Simulation summary

Crystal; Case; Theory; Remark; Result
180° DW on (010) in o-HfO2 (Pca21); tetragonal arrangement kept, polar layers translated by half a lattice period, biaxial strain -3% across the polar direction; r2SCAN; not checked against measurements; "areal energy density of the domain wall 464 mJ/m²; barrier for the whole wall to move one step, with oxygen staying in its cation tetrahedron 108.0 mJ/m²; polarization discontinuity across the wall, O retained in its cation tetrahedron 124.2 μC cm⁻²"
180° DW on (010) in o-Hf0.929Ce0.071O2 (Pca21); tetragonal distortion of opposite sign in the two domains, polar layers at the same height, Pbca locally, 1 random configuration, cell size 168 sites; r2SCAN+rVV10; not checked against measurements; "areal energy density of the domain wall -42 mJ/m²; mean barrier for the wall to move one step, held flat (with oxygen crossing the cation plane) 270 mJ/m²"